ωB97M-V/SMD//B3LYP-D4 run on the first transition state in the aqueous cleavage of the Al-P bond of Al(OH)2(H2O)-PH2 (a cluster model of AlP) by OH⁻, 3 further explicit waters, etchant at 1 mol/L, hydrolysis; at this point: Al-P breaks finished: Wiberg bond order between the central Al and the leaving P = 0.16, IAO charge on the central Al atom = 1.48 e, leaving P atom charge (IAO) = -0.72 e
r2SCAN run on TiSi2 in P6222, C40 structure, in shear on (11-21) along [-12-1-3], other stresses relaxed (remark: this method missed its lab check) finished: theoretical strength in shear τth (first local maximum of the Cauchy stress) = 16.5 GPa, ideal-strength-to-shear-modulus ratio = 0.133
B3LYP-D4/C-PCM run on aqueous cleavage of the Si-C bond of Si(OH)2F-CH2SiH3 (a cluster model of SiC or SiCO) by F⁻ with NH4⁺, 3 further explicit waters, etchant at 1 mol/L, its parts already together, associative path (remark: this method missed its lab check) finished: free energy difference at 25 °C between the two points that fix the ωB97M-V barrier (upper minus lower) = 170.1 kJ mol⁻¹
LAK on r2SCAN geometries run on amorphous indium-gallium oxide (1:2 In:Ga), O atom (of a hydroxyl; neighbours Ga at 1.97 Å (which has 4 O), Ga at 1.98 Å (5 O), In at 2.42 Å (6 O); H at 0.998 Å; 1.0 Å from the defect) at interstitial H (charge -1; as a hydroxyl; nearest metals Ga at 2.3 Å, Ga at 2.5 Å, Ga at 2.5 Å, Ga at 2.6 Å and In at 3.0 Å) (remark: such values missed their lab check; a learned potential made the glass; metals trap two of the electrons, and in HSE06 such forms are almost never as stable as charge +1; includes a lasting rearrangement of the glass) finished: ¹⁷O quadrupole coupling C_Q (eQV_zz/h) = -4.33 MHz, EFG asymmetry parameter η = 0.80
optB88-vdW//rev-vdW-DF2 run on the reaction AlCpCl2* → AlCl2* + (Cp)* on Al/Cu-terminated θ-CuAl2(101) (remark: the same calculation in rev-vdW-DF2 missed its lab check) finished: transition-state energy relative to the adsorbed reactant = 0.59 eV, energy of the activated complex relative to the reactant in the gas phase = -1.15 eV
DD-PBE0 on HSE06 geometries run on monoclinic ZrO2 in P21/c, Ga on Zr's site next to N on O's site, charge +1, spin 1/2, on the O site with 3 Zr at a mean 2.09 Å, about C1 symmetry, nucleus: Zr with 7 O at 2.02 to 2.37 Å, 3.29 Å from the atom with the most spin (remark: this charge is never the stable one) finished: e²qQ/h (⁹¹Zr) = 38.5 MHz, Voronoi spin population of the atom = 0.009 electrons
optB88-vdW//rev-vdW-DF2 run on HCOOH* dissociation to COOH* + H* on CO/Mo(321) with 9.0 CO species/nm², 1.11 nm² cell (remark: the same calculation in rev-vdW-DF2 missed its lab check on clean surfaces' barriers; the layer rearranges into a higher form than its reference, and a lower one may exist; the layer has a lower arrangement that the search missed; the search may have missed a lower arrangement of the layer) finished: reverse barrier height, Eb,rev, from products at infinite separation on the surface = 0.88 eV
r2SCAN+rVV10 run on hydroxylated α-cristobalite SiO2(101) (single silanols, 4.9 OH/nm²), reaction O-BH2* + H2O → O-BH(OH)* + H2 (co-reactant's ligand exchange; following O-H* + BH3 → O-BH2* + H2; the grafted B is bonded to one O of the surface), 1.63 nm² cell finished: lower bound on the imaginary frequency of the transition state = 923 cm⁻¹
r2SCAN run on a-InGaZnO4 at a low density of 5.53 g/cm³, O atom (bonded to 2 Ga and 1 Zn; 3.26 Å from the defect) at interstitial H (charge -1; as H on metal; nearest metals Ga at 1.5 Å, Ga at 2.7 Å, Ga at 2.8 Å, Ga at 3.2 Å and Zn at 3.3 Å) (remark: such values missed their lab check; a learned potential made the glass; usually not the lowest form at this charge; includes a lasting rearrangement of the glass) finished: ¹⁷O quadrupole coupling C_Q (eQV_zz/h) = 5.94 MHz, EFG asymmetry parameter η = 0.37
DD-RSH-CAM run on Zn4SeS3 in P-43m, #215, substitutional nitrogen on the selenium site (N_Se), an ordered alloy (remark: not converged with the cell's size; a lower state may be missing; a charge may not be stable; this method missed its lab check on levels) finished: zero-phonon line energy E_ZPL for capture of an electron by the defect with charge 0 = 3.20 eV, E_rel (e⁻ capture at q = 0) = 0.70 eV, average phonon energy for electron capture in charge state 0 = 30 meV, Huang–Rhys factor (lower bound) for electron capture in the 0 charge state = 23.4, classical activation energy for non-radiative electron capture by a centre of charge 0 = 2.25 eV, photoluminescence peak energy for radiative recombination of a conduction-band electron with the defect in charge state 0 = 2.50 eV
ωB97M-V//r2SCAN+rVV10 run on SiH2Cl2 adsorbed on bare anatase TiO2(001), coverage 0.78 per nm², intact (remark: not checked against measurements; partly dissociated, with a bond stretched by over 18%; the real surface's reconstruction is left out; the surface is metastable, as it has a lower form; at best metastable, as a reacted form is lower in r2SCAN+rVV10) finished: adsorption energy (negative if bound) = -1.90 eV
HISS run on hexagonal gallium mononitride, nitrogen–scandium defect pair (N_i–Sc_Ga), net spin 1 μB at charge +2 and 2 μB at charge +1 (remark: the carrier changes its orbital on the way; such barriers missed their lab check, and real ones can be far lower) finished: Marcus-theory energy barrier to hole capture, initial charge +1 = 0.09 eV
PBEsol on HSE06 geometries run on diamond-cubic germanium, substitutional copper atom (Cu_Ge), at the measured lattice, charge 0, spin 1/2, about Cs symmetry, nucleus: Ge with 1 Cu at 2.36 Å and 3 Ge at 2.43 to 2.48 Å, 2.36 Å from the atom with the most spin, mean of 2 alike (remark: probably depends on the cell's size; sensitive to the k-mesh; rough, as it's sensitive to the k-mesh; the isotropic part lacks core polarization) finished: isotropic ⁷³Ge hyperfine constant = -27.2 MHz, ⁷³Ge dipolar hyperfine constant T (A∥ = a_iso + 2T) = -4.41 MHz
transition-state theory with Eckart tunneling on PW6B95-D3(BJ)//ωB97X-D3(BJ) run on protolytic ligand substitution of RuCl4(g) with CH3CH(CH3)OH(g) that produces Ru(CH3CH(CH3)O)Cl3(g) and releases HCl(g) (remark: the same calculation in ωB97M-V missed its lab check on rates; a ground state's spin is unsure) finished: log10 of the bimolecular rate constant in cm³/(molecule·s) at 100 °C (high-pressure limit) = -16.6, log10 of the bimolecular rate constant in cm³/(molecule·s) at 200 °C (high-pressure limit) = -16.2, log10 of the bimolecular rate constant in cm³/(molecule·s) at 300 °C (high-pressure limit) = -16.0, log10 of the bimolecular rate constant in cm³/(molecule·s) at 400 °C (high-pressure limit) = -15.7
rev-vdW-DF2 run on Ni(CH2CHCH2)2/NiSi2(111) (Si-terminated, Si precoverage 15.6 nm⁻²), 1.15 nm² cell finished: d_min(Ni–Si), adsorbate Ni to surface Si = 2.25 Å, d_min(C–Si), adsorbate C to surface Si = 1.93 Å, r_max(Ni–C), adsorbate-internal bonds = 2.22 Å, maximum C–C bond distance in the adsorbate = 1.51 Å
r2SCAN+rVV10 run on Zr_1 on Ru(0001) finished: shortest distance to an Ru atom at the most stable adsorption site = 2.50 Å, adatom z coordinate at its ground-state site, with the clean surface's topmost atom at z = 0 = 1.92 Å, net atomic charge from Bader analysis at the most stable site = 1.22 e, absolute Hirshfeld spin moment of the adatom at its most stable site = 0.00 μ_B